Computed values

Calculations on Mo migration along the N-terminated Rh(111)/TiN(111) coincidence interface (matched at 16:13 surface cells, rotated by 13.9°, TiN strained by -0.4% and -0.4%) with DFT-PBEsol (remark: the same calculation in r2SCAN missed its lab check; an idealized interface) yield an activation energy for migration of the Mo–vacancy pair on Rh sites along [-101] of 2.65 eV and an activation energy for migration of the Mo–vacancy pair on Rh sites along [1-21] of 2.65 eV.